a 3-atom Al cluster on hydroxylated α-Al2O3(0001), with 15.3 bridging OH per nm² (lowest form found, unreacted with the surface) was studied in r2SCAN+rVV10 (remark: this method missed its lab check; may include a change of the surface itself; rests on an intact structure that is metastable against reacting with the surface), where its binding energy per atom against isolated adatoms (positive if bound) equals 0.87 eV, its energy to detach one atom as an isolated adatom equals 2.02 eV, its energy per atom relative to the bulk metal equals 1.55 eV and its binding energy per atom against free atoms (positive if bound) equals 2.19 eV.
Within r2SCAN+rVV10, 5-atom Bi cluster on the Ru(0001) surface (lowest form found, unreacted with the surface) (remark: this method missed its lab check) is found to have a binding energy per atom against isolated adatoms (positive if bound) of 0.02 eV, a binding energy per atom against free atoms (positive if bound) of 4.32 eV and an energy to split into adsorbed clusters of 3 and 2 atoms of -0.16 eV.
Bi_5/W2N(001), tetragonal β-Mo2N prototype, unterminated (lowest form found, unreacted with the surface) was studied in r2SCAN+rVV10 (remark: this method missed its lab check; a much lower form may have been missed; the slab's magnetism may be an artefact; the surface is metastable, as it has a lower form), where its binding energy per atom against isolated adatoms (positive if bound) equals -0.51 eV and its binding energy per atom against free atoms (positive if bound) equals 4.07 eV.
a 4-atom Ti cluster on a free monolayer of MoS2, with one top S in 16 missing (lowest form found, unreacted with the surface) was studied in PBEsol (remark: the same calculation in r2SCAN+rVV10 missed its lab check; each separated part has a vacancy of its own; rests on an intact structure that is metastable against reacting with the surface; the flat form isn't level), where its binding energy per atom against isolated adatoms (positive if bound) equals -1.13 eV, its energy to detach one atom as an isolated adatom equals -0.64 eV and its energy to split into adsorbed clusters of 2 and 2 atoms equals -0.10 eV.
a 5-atom Pt cluster on Ir(111) (lowest form found, unreacted with the surface) was studied in RPBE (remark: the same calculation in r2SCAN+rVV10 missed its lab check; a larger cell may hold a lower, longer shape), where its binding energy per atom against isolated adatoms (positive if bound) equals 0.30 eV, its energy to detach one atom as an isolated adatom equals 0.53 eV, its energy per atom relative to the bulk metal equals 0.31 eV, its binding energy per atom against free atoms (positive if bound) equals 4.52 eV and its energy to split into adsorbed clusters of 3 and 2 atoms equals 0.55 eV.
Ru_2 cluster on Si(110):H with each top-layer Si atom bonded to one H (lowest form found, including any reaction with the surface) was studied in PBEsol (remark: the same calculation in r2SCAN+rVV10 missed its lab check; it reacts with the surface, and a lower structure may well be missing), where its binding energy per atom against isolated adatoms (positive if bound) equals 0.47 eV, its energy per atom relative to the bulk metal equals 1.18 eV and its binding energy per atom against free atoms (positive if bound) equals 6.58 eV.
the clean m-HfO2(-111) surface with an adsorbed Ir_5 cluster (lowest form found, unreacted with the surface) was studied in rev-vdW-DF2 (remark: the same calculation in r2SCAN+rVV10 missed its lab check; rests on an intact structure that is metastable against reacting with the surface), where its binding energy per atom against isolated adatoms (positive if bound) equals 2.20 eV, its energy to detach one atom as an isolated adatom equals 2.83 eV and its energy to split into adsorbed clusters of 3 and 2 atoms equals 2.93 eV.
Within PBEsol, a 5-atom Sb cluster on bare β-Mo2N(001) (lowest form found, unreacted with the surface) (remark: the same calculation in r2SCAN+rVV10 missed its lab check; a much lower form may have been missed) is found to have a binding energy per atom against isolated adatoms (positive if bound) of -0.75 eV, an energy to detach one atom as an isolated adatom of -1.62 eV, a binding energy per atom against free atoms (positive if bound) of 4.18 eV and an energy to split into adsorbed clusters of 3 and 2 atoms of -0.20 eV.